Simulation summary

[r2SCAN+U] PbFeGe3O7(OH)2·H2O in P21/m: electron effective mass me* at 9° to [101] = 0.48 m_0, electron effective mass me* at 4° to [10−1] = 0.69 m_0, me*[010] = 3.4 m_0
[r2SCAN+U] Ba3CaFe2O9 (barium calcium iron oxide) in P63/mmc: in-plane (ab) electron effective mass = 7.4 m_0, effective mass of electrons along the crystallographic c axis = 8.3 m_0
[r2SCAN+rVV10] C12H16Cs2N12O16Zn in C2/m: electron effective mass m* along a direction tilted 3° from the reciprocal axis a* = 1.2 m_0, electron mass 3° off the c-axis = 4.8 m_0, me*[010] = 19 m_0
[DFT (r2SCAN)] Ca4Al6CrO16 (calcium aluminum chromium oxide) in I-4: in-plane (ab) electron effective mass = 19 m_0, effective mass of electrons along the crystallographic c axis = 18 m_0
[DFT (r2SCAN)] Ag2MgNpS4 (silver magnesium neptunium sulfide) in P2/m: me*[010] = 2.6 m_0, electron effective mass me* at 6° to [10−1] = 6.7 m_0, electron effective mass me* at 7° to [101] = 12 m_0
[r2SCAN+rVV10] C9H6O7Sr in P-1: electron effective mass m* along a direction tilted 7° from the reciprocal axis a* = 5.8 m_0, electron effective mass me* (2° off the b-axis) = 13 m_0
[DFT (r2SCAN)] RaAu2O4 (radium gold oxide) in I41/a: in-plane (ab) electron effective mass = 15 m_0, effective mass of electrons along the crystallographic c axis = 4.4 m_0
[r2SCAN+rVV10] Tl2CeAcSe4 (thallium cerium actinium selenide) in P2/m: me*[010] = 6.6 m_0, effective electron mass at 2° to the a direction = 9.8 m_0, effective electron mass at 2° to the ab-plane normal = 29 m_0
[r2SCAN+rVV10] Tl2NpSnS4 (thallium neptunium tin sulfide) in P2/m: me*[010] = 2.9 m_0, effective mass of electrons along the crystallographic c axis = 3.0 m_0, effective mass of electrons normal to the (100) plane = 43 m_0
[r2SCAN+U] Ag2NiF4 (silver nickel fluoride) in Pbam: me*[100] = 0.45 m_0, effective mass of electrons along the crystallographic c axis = 0.58 m_0, me*[010] = 0.60 m_0
[r2SCAN+rVV10] ordered Cs1.5K0.5NaAs in P3m1: in-plane (ab) electron effective mass = 0.17 m_0, effective mass of electrons along the crystallographic c axis = 0.25 m_0
[r2SCAN+rVV10] ordered RhSBr0.5Cl0.5 in Cm: effective mass of electrons along the crystallographic c axis = 0.27 m_0, me*[010] = 0.90 m_0, effective mass of electrons normal to the (100) plane = 1.7 m_0
[r2SCAN+rVV10] NbIBrCl2 in Immm: effective mass of electrons along the crystallographic c axis = 2.0 m_0, me*[100] = 3.5 m_0, me*[010] = 3.8 m_0
[r2SCAN+rVV10] Tl2HfI2Cl4 in C2/m: electron effective mass m* along a direction tilted 7° from the reciprocal axis a* = 1.1 m_0, me*[010] = 2.9 m_0, electron mass 7° off the c-axis = 3.7 m_0
[DFT (r2SCAN)] calcium pyrovanadate in P-1: electron effective mass m* along a direction tilted 16° from the reciprocal axis a* = 49 m_0
[DFT (r2SCAN)] rhombohedral LaOF in R-3m: in-plane (ab) electron effective mass = 1.2 m_0
[r2SCAN+rVV10] SrLaBr5 (strontium lanthanum bromide) in P21/m: me*[010] = 5.4 m_0, effective electron mass at 3° to the a direction = 18 m_0
[r2SCAN+rVV10] FrAuNpTe3 (francium gold neptunium telluride) in Cmcm: me*[100] = 2.7 m_0, effective mass of electrons along the crystallographic c axis = 5.3 m_0, me*[010] = 13 m_0
[r2SCAN+U] Ag2Mn3V3O12 (silver manganese vanadium oxide) in C2/c: effective electron mass at 2° to the a direction = 2.9 m_0, effective electron mass at 2° to the ab-plane normal = 11 m_0, me*[010] = 43 m_0
[DFT (r2SCAN)] ordered Ba0.5Ca0.5O in Pnma: me*[010] = 0.58 m_0, effective mass of electrons along the crystallographic c axis = 0.86 m_0, me*[100] = 0.93 m_0
[DFT (r2SCAN)] DyErO2S in P3m1: in-plane (ab) electron effective mass = 0.61 m_0, effective mass of electrons along the crystallographic c axis = 0.82 m_0
[r2SCAN+rVV10] Pb5Cu2(CO3)(SO4)3(OH)6 in Pmn21: effective mass of electrons along the crystallographic c axis = 11 m_0, me*[010] = 16 m_0
[DFT (r2SCAN)] BaPdCm2O5 in P4/mbm: in-plane (ab) electron effective mass = 4.6 m_0, effective mass of electrons along the crystallographic c axis = 22 m_0
[r2SCAN+U] BaSrYWO6 in P-1: electron effective mass me* at 8° to [1−10] = 0.65 m_0, electron effective mass me* at 8° to [110] = 0.74 m_0, out-of-plane (⊥ ab) electron effective mass m* = 24 m_0
[DFT (r2SCAN)] FeGeSe in P21/c: effective electron mass at 7° to the a direction = 1.2 m_0, effective electron mass at 7° to the ab-plane normal = 1.4 m_0, me*[010] = 3.1 m_0
[r2SCAN+rVV10] CaAg3Cl6 (calcium silver chloride) in P-1: electron effective mass me* at 14° to [10−1] = 6.6 m_0, electron effective mass me* at 11° to [111] = 7.2 m_0
[DFT (r2SCAN)] RbEr(SO4)2 in P-3: in-plane (ab) electron effective mass = 0.59 m_0, effective mass of electrons along the crystallographic c axis = 0.54 m_0
[r2SCAN+U] AlCr2VO6 (aluminum chromium vanadium oxide) in R3: in-plane (ab) electron effective mass = 8.7 m_0
[r2SCAN+U] potassium chromate(V) in Fmm2: me*[010] = 7.6 m_0, effective mass of electrons along the crystallographic c axis = 10 m_0, me*[100] = 42 m_0
[r2SCAN+rVV10] α-Ti(HAsO4)2·H2O: me*[010] = 2.5 m_0, me*[100] = 2.5 m_0
[r2SCAN+rVV10] C9H13NO3 in P-1: effective electron mass at 11° to the ab-plane normal = 1.9 m_0, effective electron mass at 10° to the a direction = 6.9 m_0, effective electron mass at 11° to the b* axis = 24 m_0
[DFT (r2SCAN)] Sr8Mn3N9 (strontium manganese nitride) in P21/c: me*[010] = 1.3 m_0